Calculated properties

With r2SCAN+rVV10, we obtain for the reaction GeH4(g) + Cl* → GeH3* + HCl(g) (exchange with a surface group; the two bonds swap partners) at a surface Ge atom on Cl-terminated Ge(001)-(2×1) (2.56 nm² supercell) a zero-point energy correction to the activation energy from the adsorbed state of -0.06 eV, a ΔZPE of the transition state relative to the separated reactants of -0.03 eV, a change in the pre-reaction adsorption energy on including ZPE of 0.03 eV and a zero-point correction to ΔE_rxn, from the separated reactants to the separated products of -0.01 eV.

Calculations on the etch step (*GeF)(*Si)2SiF + HF(g) → (*Si)2SiF2 + *GeHF (HF breaking the Si-Ge dimer bond) on F-terminated Si₀.₅Ge₀.₅(100)-(2×1) with one F per dimer atom (reacting Si initially bonded to F (1.60 Å), Si (2.35 Å), Si (2.36 Å) and Ge (2.47 Å), breaking the 2.47 Å bond, cell area 1.22 nm²) with r2SCAN+rVV10 (remark: one random arrangement of the alloy) yield a ZPE correction to the activation energy from the adsorbed state of -0.07 eV and a ZPE(adsorbed reactant state) − ZPE(separated reactants) of 0.07 eV.

With r2SCAN+rVV10, we obtain for the reaction In-O-H* + TiCl4 → In-O-TiCl3* + HCl (next cycle's ligand exchange; following O-H* + InMe3 → O-InMe2* + CH4 and then O-InMe2* + H2O → O-InMe(OH)* + CH4 and then O-InMe(OH)* + H2O → O-In(OH)2* + CH4; the grafted In is bonded to one O and one OH of the surface) on OH-terminated α-cristobalite SiO₂(101) with 4.9 OH nm⁻² as single silanols (cell area 1.63 nm²) (remark: other bonds change too; the starting surface has a lower form) a zero-point energy correction to the activation barrier from the adsorbed state of -0.13 eV, a zero-point energy of the transition state relative to that of the isolated reactants of -0.09 eV and a zero-point vibrational energy (ZPVE) correction to the energy of reaction, from separated reactants to separated products of -0.10 eV.

Calculations on the reaction O-H* + SiH2Cl2 → O-SiH2Cl* + HCl (first ligand exchange) on hydroxylated β-Ga₂O₃ (010) with 5.8 on-top OH/nm² and 5.8 bridging OH/nm² (cell area 1.37 nm²) with r2SCAN+rVV10 (remark: other bonds change too) yield a zero-point correction to the activation barrier (from an intermediate) of -0.16 eV, a zero-point energy of the transition state relative to that of the isolated reactants of 0.03 eV and a zero-point vibrational energy (ZPVE) correction to the energy of reaction, from separated reactants to separated products of -0.11 eV.

With r2SCAN+rVV10, we obtain for the etch step (*N)2(*NH)Si(OCH3) + HF(g) + H2O(g) → (*N)2SiF(OCH3)···*NH2 + H2O(g) (HF adding across the Si-N back bond (to *NH), with H2O as the proton's relay) on NH₂/NH-terminated β-Si₃N₄(0001) (6.0 NH₂/nm², 6.0 NH/nm²) (cell area 1.50 nm²) a ZPE correction to the activation energy from the adsorbed state of 0.03 eV and an E_coads(with ZPE) − E_coads(without ZPE) for both molecules before reaction of 0.16 eV.

With r2SCAN+rVV10, we obtain for the reaction GeH4(g) + NH2* → NH(GeH3)* + H2(g) (exchange with a surface group; the two bonds swap partners) at a surface Al atom on otherwise H-covered AlN(0001) (H on three top atoms in four, a neighbouring Al bears H, 1.00 nm² cell) (remark: the surface rearranged as it relaxed) a zero-point energy correction to the activation energy from the adsorbed state of -0.10 eV, a ΔZPE of the transition state relative to the separated reactants of -0.07 eV, a change in the pre-reaction adsorption energy on including ZPE of 0.03 eV and a zero-point correction to ΔE_rxn, from the separated reactants to the separated products of -0.17 eV.

Calculations on the reaction NH3(g) + Cl* → NH2* + HCl(g) (exchange with a surface group; the molecule's H atom bonds to the surface group's Cl atom, and the rest of the molecule stays on the surface) at a surface Ga atom on otherwise clean GaN(10-10) (a neighbouring N bears H, 1.32 nm² cell) with r2SCAN+rVV10 yield a zero-point energy correction to the activation energy from the adsorbed state of -0.17 eV, a ΔZPE of the transition state relative to the separated reactants of -0.04 eV, a change in the pre-reaction adsorption energy on including ZPE of 0.13 eV and a zero-point correction to ΔE_rxn, from the separated reactants to the separated products of -0.11 eV.

With r2SCAN+rVV10, we obtain for the reaction Fe(CO)5 → Fe(CO)4* + CO (neutral ligand's displacement) on hydroxylated monoclinic HfO₂(-111) surface with terminal and bridging OH densities of 2.3 and 2.3 nm⁻², respectively (1.31 nm² supercell) a zero-point energy correction to the activation energy from the adsorbed state of -0.07 eV, a ΔZPE of the transition state relative to the separated reactants of -0.03 eV, a change in the pre-reaction adsorption energy on including ZPE of 0.03 eV and a zero-point correction to ΔE_rxn, from the separated reactants to the separated products of -0.08 eV.